First-principles data

r2SCAN run on CdN3TaZn (Cm), 2 + 2 superlattice finished: mean Zn–neighbor distance (4 nearest neighbors) = 2.097 Å, mean Cd–neighbor distance (4 nearest neighbors) = 2.242 Å